- Mg2PdO4 (space group Imma): r2SCAN+rVV10 bulk modulus B_0 157 GPa
- Sc6WO12 (space group R-3), (0001) surface: r²SCAN surface energy per unit area 0.89 J/m²
- HfTi₂Pb₂C₂ (space group R-3m): r²SCAN E_f -0.64 eV per atom
- Zr₇C₆ (space group R-3): GGA-PBEsol magnetic moment 0.00 Bohr magnetons per atom
- (011) Co₂SiP surface (space group P2₁/c), no spin: r²SCAN surface energy per unit area 2.20 J/m²
- Rb₆K₂Na₃InAl₄F₂₄ (space group R3m): r²SCAN atomic volume 14.6 Å³ per atom
- LiAl₂SbO₆ (space group R3): HSE calculated E_g 5.05 eV
- La2Ni2Se (space group P63/mmc), (10-13) surface: r²SCAN workfunction 3.06 eV
- Cs₂KHgInTeS₃ (space group P2₁/c): r²SCAN atomic volume 36.3 Å³ per atom
- Y₂C₂Te (space group I4₁/amd): r2SCAN+rVV10 volumetric mass density 5.56 g/cm^3, energy relative to the most stable decomposition products 45 meV/atom, cohesive energy (E_coh) 6.25 eV per atom, electronic DOS g(E_F) 0.29 per eV per atom
- (101) SrHf₇O₁₅ surface (space group P-1): r²SCAN surface energy per unit area 0.83 J/m²
- Zn9Se8Cl2 (space group P-4m2), (001) surface, against: water: band alignment (HSE06, as a correction to r2SCAN+rVV10) HER driving force of conduction-band electrons at pH 7 from HSE06 -0.30 eV, OER driving force of photogenerated holes at pH 7 from HSE06 1.71 eV, limiting driving force for water splitting at pH 7 (HSE06) -0.30 eV
- (201) Bi₅Ti₂Ta₁₅Nb₂O₅₄ surface (space group P1): r²SCAN (remark: perhaps lowered by a distortion) surface energy per unit area 0.93 J/m²
- RhCu₁₂Ga₃ (space group Pmm2): r²SCAN E_f -0.12 eV per atom
- V15AlB16 (space group Pmm2): r²SCAN E_f -0.85 eV per atom
- Al₇CrO₁₂ (space group R-3): r²SCAN volumetric mass density 4.15 g/cm^3, energy relative to the most stable decomposition products 12 meV/atom, cohesive energy (E_coh) 6.32 eV per atom
- Ni₆Cd₂TlSn₂ (space group P-3m1): r²SCAN atomic volume 16.3 Å³ per atom
- VW (space group Fd-3m): GGA-PBEsol modulus of rigidity 78 GPa, elastic modulus 213 GPa
- Cu₂HgSiTe₃Se (space group Cm): HSE06 with spin-orbit coupling where it matters, at 300 K valence-band DOS effective mass m_d* from HSE06 0.34 m_e
- HfGe2 (space group P4/nmm), (101) surface: r²SCAN workfunction 4.63 eV
- BaPd (space group Fm-3m): r2SCAN+rVV10 atomic volume 32.4 Å³ per atom
- InGaAs₂ (space group P-4m2): HSE06 with spin-orbit coupling minimum direct gap minus fundamental gap from HSE06 with spin-orbit coupling 0.00 eV, HSE06 band gap reduction due to spin-orbit coupling 0.12 eV
- ScW3N6 (space group P63/mcm): r²SCAN magnetic moment 0.00 Bohr magnetons per atom
- CoMn₃MoN₅ (space group Cmc2₁), neutral nitrogen-site vacancy (V(N)): r²SCAN net magnetic moment of the vacancy supercell relative to the pristine supercell 0.48 μ_B